otherwise H-covered Si(001)-2×1 under +1.5% in-plane strain, reaction Cl* + H* → HCl(g) (recombinative desorption; both atoms leave one Si atom) with both atoms from the first of two neighbouring top atoms that aren't dimerised (SiH-Cl and SiH-H), lateral cell area of 2.44 nm² / transition-state theory on rev-vdW-DF2//r²SCAN+rVV10 (remark: r2SCAN+rVV10 missed its lab check on barriers) / common logarithm of the reaction rate constant over the barrier (s⁻¹) at T = 400 °C: -4.1 / common logarithm of the reaction rate constant over the barrier (s⁻¹) at T = 600 °C: 0.1 / common logarithm of the reaction rate constant over the barrier (s⁻¹) at T = 800 °C: 2.7 / common logarithm of the reaction rate constant over the barrier (s⁻¹) at T = 1000 °C: 4.4